Computed values

1. aluminum diffusion along the (11-23)[1-100] symmetric tilt grain boundary in hexagonal close-packed ruthenium: RPBE (remark: the same calculation in r2SCAN missed its lab check) segregation energy from the Ru lattice interior, most stable bulk site as reference (negative = stable segregation) -0.75 eV